| Crystal | Symmetry | System | Method | Remark | Result |
|---|---|---|---|---|---|
| O-site F dopant in amorphous InGaZnO (In/Ga/Zn = 3/1/1) | - | O site whose first shell was Zn (1.96, 2.06, 2.14 Å) and In (2.08 Å), electron chemical potential at the CBM, atomic chemical potentials set by ½F2 and ½O2 | DFT (r2SCAN) | a learned potential made the glass; not checked against measurements; one site in one model | formation energy (charge +1) -1.65 eV |
| addition channel of the gas-phase OsO4 + HCl reaction leading to OsO3(OH)Cl | - | - | r2SCAN-D4//ωB97X-D3(BJ) | not checked against measurements | reaction enthalpy at 298 K 48.6 kJ/mol |
| perovskite-type SrTiO3 in which lanthanum replaces 1 of the strontium atoms and gallium replaces 1 of the titanium atoms in 8 formula units | - | one quasirandom arrangement, vanishing stress tensor, sp. gr. P1 | r2SCAN+rVV10 | not checked against measurements; its symmetry isn't settled | mean bond length of Sr 2.732 Å; shortest bond of Sr 2.570 Å; effective coordination number of Sr 11.3; largest displacement of Sr from its ideal site 0.06 Å; mean bond length of La 2.671 Å; shortest bond of La 2.543 Å |
| a-InGaZnO (In:Ga:Zn = 10:1:1) | - | In atom (bonded to 5 O; to 6 O without the defect; 2.33 Å from the defect) at an O vacancy holding one H (charge +1; as H on metal; the missing O was bonded to 3 In; nearest metals In at 2.0 Å, In at 2.3 Å, In at 2.4 Å, In at 3.1 Å and In at 3.6 Å) | LAK on r2SCAN geometries | such values missed their lab check, which had only other elements; a learned potential made the glass | quadrupole coupling C_Q of ¹¹⁵In 342 MHz |
| diamond-structure Ge (Fd-3m) in which Ga replaces 0.463% of the atoms (N_Ga = 2.0×10²⁰ cm⁻³) | - | periodic dopants in the neutral charge state, undoped r2SCAN lattice vectors, spin-orbit effects omitted, bottom of the conduction band taken at L | DFT (r2SCAN) | not checked against measurements | dopant scattering potential for holes (rms matrix element times cell volume, between states 0.37 Å⁻¹ apart and 0.16 eV from the band edge) 68 eV Å³ |
| tetragonal lanthanum aluminum germanide (LaAlGe) | I41md | r²SCAN geometry | PBEsol + Boltzmann transport with a constant mean free path | the same calculation in r2SCAN missed its lab check | ordinary weak-field Hall coefficient at 295 K (negative if electron-like) (field along a) -8.90 ×10⁻¹⁰ m³/C; ordinary weak-field Hall coefficient at 295 K (negative if electron-like) (field along c) -1.09 ×10⁻¹⁰ m³/C; ordinary weak-field Hall coefficient at 295 K (negative if electron-like) (averaged over directions) -6.30 ×10⁻¹⁰ m³/C |
| a-GaZnO (Ga:Zn = 1:2) | - | Zn atom (bonded to 4 O; 3.27 Å from the defect) at an O vacancy holding one H (charge +1; as H on metal; the missing O was bonded to 2 Ga and 1 Zn; nearest metals Ga at 1.7 Å, Zn at 2.9 Å, Ga at 3.0 Å, Zn at 3.4 Å and Zn at 3.4 Å) | HSE06 on r2SCAN geometries | such values missed their lab check; a learned potential made the glass | quadrupole coupling C_Q of ⁶⁷Zn 17.8 MHz |
| Ti(CH3NCH2)* → Ti* + CH3NCH2* on the Si/Ti-terminated (0001) surface of Ti5Si3 | - | - | rev-vdW-DF2 | - | Ti-N distance in the transition state (breaking bond) 3.95 Å; magnitude of the transition state's imaginary frequency (rigid slab) 107 cm-1; net Bader charge on the adsorbate in the transition state -0.11 e; zero-point correction to the forward barrier -0.03 eV |
| Si dangling bond back-bonded to three C atoms near the Al2O3/4H-SiC(0001) interface | - | 0.8 Å into the 4H-SiC from interface 1, the Si face, (0001), of 4H-SiC against Al2O3, total charge 0, reaction: Si• + HF → Si-F + H | r2SCAN+rVV10 | one path at one site in one model; a route with other bond changes is lower; not checked against measurements | energy of the transition state relative to the neutral dangling bond alone and HF in the gas 0.26 eV |
| Si-O bond breaking by HF2⁻(aq) in SiO2 modeled as a Si(OH)3-OSiH3 cluster | - | 2 additional explicit H₂O, etchant at 1 mol L⁻¹, associative reaction path | ωB97M-V/C-PCM//B3LYP-D4 | this method missed its lab check; the change with temperature is unreliable | log10 of the Eyring rate per bond in s⁻¹ (80 °C, 1 mol/L of etchant) 5.5 |
| acetylacetonate release SiH2OC(CH3)(CHC(CH3)(O))* → acac* + SiH2* on mixed Co/Si-terminated CoSi(100) | - | acac: acetylacetonate | r2SCAN+rVV10//rev-vdW-DF2 | the same calculation in rev-vdW-DF2 missed its lab check; the slab's lower magnetic state isn't used; further bonds break past the saddle | activation barrier from the adsorbed reactant 1.15 eV |
| regular Si-O bond near the interface of SiO2 on Si(001) | - | 0.7 Å into the amorphous SiO2 from interface 1, total charge 0, reaction: among the atoms of Si-O + H2O, a step that breaks O-H and forms Si-O and O-H | hybrid DFT (HSE06) | one path at one site in one model; the reactants have a lower arrangement; not checked against measurements | energy of the initial state relative to the neutral site alone and H2O in the gas 0.44 eV |
| reaction Ru(C2H5)Cp(CO)2* → Ru(cyclo[CCHCHCHCH])(C2H5)(CO)2* + H* on Ru(10-15) precovered with 8.9 NH per nm² | - | supercell area of 1.69 nm² | harmonic transition-state theory on RPBE//rev-vdW-DF2 | may be too fast, as any rise to the separated fragments isn't counted | log10 of the reaction probability per collision from the gas (300 °C, if the layer doesn't block it) -26.1 |
| TiN(111) slab with NH groups filling all the positions that would continue the N sublattice | - | reaction N-H* + MoO2Cl2 → N-MoOCl2(OH)*, cell footprint 0.93 nm², gas pressure set to 10 Pa | transition-state theory on r2SCAN+rVV10 | this method missed its lab check on sticking probabilities; crowded by its periodic images; the adsorbed molecule is an ion; the product can fall back, so it assumes a further step that takes 1 s | log10 of the net rate per site in s⁻¹, ignoring competing reactions (150 °C) 2.2; log10 of the net rate per site in s⁻¹, ignoring competing reactions (250 °C) -0.2; log10 of the net rate per site in s⁻¹, ignoring competing reactions (350 °C) -2.4; log10 of the net rate per site in s⁻¹, ignoring competing reactions (450 °C) -3.9 |
| beta-Si3N4 | P63/m | C on Si's site next to a vacancy of N, charge 0, spin 1/2, on the N site with 3 Si at a mean 1.73 Å, about Cs symmetry, nucleus: Si with 4 N at 1.72 to 1.76 Å, 2.83 Å from the atom with the most spin, mean of 2 alike | hybrid DFT (HSE06) | the isotropic part lacks core polarization | principal ²⁹Si hyperfine value (smallest in size) -38.8 MHz; principal ²⁹Si hyperfine value (middle in size) -39.2 MHz; principal ²⁹Si hyperfine value (largest in size) -46.2 MHz |
| polar orthorhombic HfO2 | Pca21 | H at an interstitial site paired with N at the O position, charge -2, at a 4-fold site of O, C1 symmetry, local vibrational mode: the 3rd highest of 3 | DFT (r2SCAN) | - | harmonic wavenumber 1105 cm-1; harmonic wavenumber (D in place of the defect's H) 838 cm-1 |
| cubic C | Fd-3m | Ni at a substitutional site, net magnetization 3 μB (q = -1), 2 μB (q = -2) | HISS | such values missed their lab check | emission width at 0 K (electron capture at charge -1) 0.21 eV; emission width at 0 K (hole capture at charge -2) 0.24 eV |
| cubic intermetallic Li2AuIn | F-43m | - | r2SCAN + Boltzmann transport | this method missed its lab check | electron mean free path at 295 K, as ρλ over the phonon-limited resistivity 11.0 nm; current-weighted electron mean free path at 295 K 11.4 nm |
| α-quartz O2Si | P3221 | P at the Si position paired with As at the Si position, charge -1, spin 1/2, about C1 symmetry, nucleus: O with 1 Si at 1.57 Å and 1 As at 1.93 Å, 1.93 Å from the atom with the most spin | r2SCAN on HSE06 geometries | this charge is never the stable one | quadrupole coupling eQVzz/h of ¹⁷O -3.15 MHz; net spin on the atom (in its Voronoi cell) 0.069 electrons |
| clean (110)-oriented NiAl surface | - | N atom (in N2; bonded to N) of reacted N2O (split into N2 (on Ni) and O (on Al and Ni)), adsorbate coverage of 1.08 per nm² | RPBE ΔSCF on r2SCAN+rVV10 geometries | its lab check passed, but had no case like this; other products may be lower | core-level N 1s binding energy (from the Fermi level, calibrated to one measured line) 399.14 eV |
| low-density amorphous InGaZnO4 (4.75 g/cm³) | - | O atom (neighbours Ga at 1.83 Å (which has 4 O), Zn at 1.94 Å (4 O), In at 2.08 Å (4 O)), sample 4, generated by quenching, no defect introduced, smeared by 1 eV, energy axis anchored to the peak position measured for ZnO | r2SCAN with a full core hole | not checked against measurements; a learned potential made the glass | peak cross-section of the O K-edge absorption (1st of 3 peaks) 1.04 Mb; peak cross-section of the O K-edge absorption (2nd of 3 peaks) 0.76 Mb; peak cross-section of the O K-edge absorption (3rd of 3 peaks) 0.42 Mb |
| bare Al(111) | - | Cl atom (in Cl4Mo; bonded to Mo; one of 2 alike) of the adsorbed product of the step MoCl5 → MoCl4* + Cl*, coverage 0.91 per nm² | RPBE ΔSCF on r2SCAN+rVV10 geometries | not checked against measurements; the product may have lower forms | core-level Cl 2p3/2 binding-energy shift (relative to Cl bonded to H in gaseous HCl, after adding the adsorbate-free surface's work function) -5.31 eV |
| beta-Mo2N | - | r²SCAN geometry | hybrid DFT (HSE06) | the lattice has imaginary phonons at 295 K in one or more functionals | ballistic conductance per area (across the (001) plane) 0.830 ×10¹⁵ S/m²; ballistic conductance per area (across the (100) plane) 0.892 ×10¹⁵ S/m²; ballistic conductance per area (across the (110) plane) 0.889 ×10¹⁵ S/m²; ballistic conductance per area (across the (101) plane) 0.893 ×10¹⁵ S/m²; ballistic conductance per area (across the (111) plane) 0.894 ×10¹⁵ S/m² |
| silicon (amorphous, hydrogenated, 10 at.% H, cell formula H12Si108) | - | one CH4 molecule, min.-energy site, 1 cell, d(center–nearest atom) = 2.51 Å in pristine glass, min. contact d(H···H) = 2.25 Å | r2SCAN on r2SCAN+rVV10 geometries | not checked against measurements; a learned potential made the glass | solution energy (from the free gas, negative if bound) 0.12 eV |
| gas-phase ion-pair formation e⁻ + Zr(SiH3)(OMe)3 → Zr(OMe)3⁺ + SiH3⁻ + e⁻ | - | - | PBE0-D3(BJ)//ωB97X-D3(BJ) | not checked against measurements | thermochemical threshold energy at 0 K 7.16 eV |
| hexagonal tungsten carbide (WC) | P-6m2 | random distribution of B on the C sublattice, 11.8 defects per 100 lattice sites, i.e. 24% of the C sublattice | DFT (PBEsol) | - | density 15.5 g/cm³; volume change from the perfect crystal with as many sites (uncertain by 0.5 points or more) 2.0 % |
| gas-phase bond fission of IrHF2 yielding IrF2 + H | - | - | PBE0-D3(BJ)//ωB97X-D3(BJ) | not checked against measurements | bond dissociation energy at 0 K 2.72 eV |
| MoO2Cl2* → MoO2Cl* + Cl* on the Si-terminated Mo3Si(110) surface | - | - | RPBE//rev-vdW-DF2 | this method puts whole depositions too far uphill | reaction energy (each species adsorbed separately) -0.59 eV |
| gaseous Sn(vinyl)3⁻ | - | singlet, anion of: trivinyltin | ωB97X-D3(BJ) | - | Hirshfeld charge on the Sn atom 0.03 e; Hirshfeld charge on each vinyl ligand -0.35 e |
| RhH(acac)(CH3) formation from Rh(acac) and CH4 via gas-phase oxidative addition | - | acac: acetylacetonate | transition-state theory with Eckart tunneling on ωB97M-V//ωB97X-D3(BJ) | this method missed its lab check on rates; a ground state's spin is unsure; needs a change of spin, so may be far slower; overstated, as the saddle lies below the reactants; may be far slower at low pressure | log10 of the rate constant in cm³ molecule⁻¹ s⁻¹ (100 °C, singlet path, high-pressure limit) -12.6; log10 of the rate constant in cm³ molecule⁻¹ s⁻¹ (200 °C, singlet path, high-pressure limit) -12.7; log10 of the rate constant in cm³ molecule⁻¹ s⁻¹ (300 °C, singlet path, high-pressure limit) -12.8; log10 of the rate constant in cm³ molecule⁻¹ s⁻¹ (400 °C, singlet path, high-pressure limit) -12.8 |
| hexagonal La2O3 | - | La vacancy defect paired with F at the O position, lowest formation energy configuration for each q | DFT (r2SCAN) | not checked against measurements | relaxation volume (charge -2, Fermi level at the valence band top) 6.5 Å³; relaxation volume (charge -2, Fermi level at the conduction band bottom) 5.9 Å³; slope of the formation energy with tensile biaxial strain in the (001) plane (charge -2, Fermi level at the valence band top) -126 meV/%; slope of the formation energy with tensile strain under uniaxial stress along [100] (charge -2, Fermi level at the valence band top, minimum over orientations) -28 meV/%; slope of the formation energy with tensile strain under uniaxial stress along [100] (charge -2, Fermi level at the valence band top, maximum over orientations) -16 meV/% |
| free-standing (111) slab of monoclinic (P21/c) ZrO2 with 5 cation layers | - | clean film held at +3% biaxial lattice strain | r2SCAN+rVV10 | not checked against measurements | in-plane stress along the cell's 7.55 Å edge (of the equally strained bulk crystal, positive if tensile) 9.82 GPa; in-plane stress perpendicular to the cell's 7.55 Å edge (of the equally strained bulk crystal, positive if tensile) 6.67 GPa; in-plane shear stress magnitude along the cell's 7.55 Å edge (of the equally strained bulk crystal) 0.98 GPa; surface stress along the cell's 7.55 Å edge (positive if tensile) 3.03 N/m; surface stress perpendicular to the cell's 7.55 Å edge (positive if tensile) 1.70 N/m; magnitude of the shear surface stress along the cell's 7.55 Å edge 0.46 N/m |